Computed values

According to r2SCAN+U, NiCoO3 [R3, #146] has a largest atomic magnetic moment of 1.48 μB, a saturation magnetisation μ_0M_s of 0.27 T and a min(E_non-FM) − EFM of 22 meV per magnetic atom.
At the AMSET (on r2SCAN's bands) level, CdZn3Si4As8 [P-4] (light: 638, lifetime: 1, gap: HSE06, bands: semilocal, shift: 0.16) (remark: with an input set by hand) shows a μn in the cell of 829.2 cm²/(V s) and a hole mobility in the cell of 411.5 cm²/(V s).
According to r2SCAN+rVV10, Sr5Bi6NiO12Br6 [Amm2, #38] has a G of 25 GPa and a modulus of elasticity in tension of 64 GPa.
According to r2SCAN+U+rVV10, CrNbO5 [P4/nmm] has a ρ of 4.12 g/cm^3, a formation energy ΔEcp relative to the most competing phases of 105 meV/atom and a N(EF) of 0.28 per eV per atom.
According to DFT (r2SCAN), Sc5Ge2 [Ibam, #72] has a magnetic moment per atom of 0.41 Bohr magnetons per atom.
At the DFT (r2SCAN) level, the (010) surface of ZrPd2Pt [Cmcm] shows an E_vac − EF of 4.78 eV.
At the r2SCAN+U level, AlV2O4 [Imma] shows a stabilization energy of the best altermagnetic state over the best non-altermagnetic state of -14.4 meV per magnetic atom.
At the DFT (r2SCAN) level, NiPd6In [Fm-3m] shows a calculated band gap of 0.00 eV.
According to DFT (r2SCAN), TiNb5Mn9Sn5 [I-4, #82] has a compression modulus of 113 GPa.
According to HSE06, on r2SCAN+rVV10's cells, tetragonal WO3 [P4/ncc, #130] has a ΔEg (HSE06) at 1% in-plane tensile strain of -107 meV.
According to DFT (PBEsol), Ni2AlSi [Fm-3m, #225] has a compression modulus of 198 GPa.
According to PBE0, stishovite (SiO2) has a magnetic moment per atom of 0.00 Bohr magnetons per atom.
According to r2SCAN+rVV10, AcSbS3 [P21/c, #14] has a ρ of 5.91 g/cm^3, a formation energy ΔEcp relative to the most competing phases of -8 meV/atom and a cohesive energy of the solid of 4.62 eV per atom.
At the r2SCAN+U level, CuMgFeO3 [P21/c, #14] shows a magnetic moment per atom of 0.00 Bohr magnetons per atom.
At the DFT (r2SCAN) level, WC-type RuB shows a magnetic moment per atom of 0.00 Bohr magnetons per atom.
At the DFT (r2SCAN) level, Ca3Ru [R-3m, #166] shows a ρ of 2.40 g/cm^3, a formation energy ΔEcp relative to the most competing phases of 135 meV/atom, a cohesive energy of the solid of 3.00 eV per atom and a N(EF) of 0.75 per eV per atom.